DFT results

AuIn2 in P21/m by r²SCAN => D_calc 10.50 g/cm3, energy relative to the most stable decomposition products 114 meV/atom, cohesive energy per atom 2.94 eV per atom, density of states at the Fermi level 0.38 per eV per atom [lab value: AuIn2 (Fm-3m): density 10.3 g/cm³]
BaRu2Si2 in I4/mmm by r²SCAN => magnetic moment per atom 0.00 μB per atom
Na2YBiS4 in C2 by HSE06 => theoretical VBM–CBM gap 1.56 eV
full-Heusler Fe2TaGa by r²SCAN => modulus of rigidity 99 GPa, tensile modulus 246 GPa
K2CrMnP2 in Pccm by HSE06 => Heyd–Scuseria–Ernzerhof (HSE06) energy gap E_g 0.49 eV
Ho5O5Br3Cl2 in R-3m by r²SCAN+rVV10 => ΔH_f -3.40 eV per atom
LiV2F6 in P312, element: V by PBEsol+U+V (U and V by linear response) => largest atomic magnetic moment from PBEsol+U+V 2.27 Bohr magnetons
Rb2Li2SiS4 in C222 by GGA-PBE => theoretical E_g (direct) 3.50 eV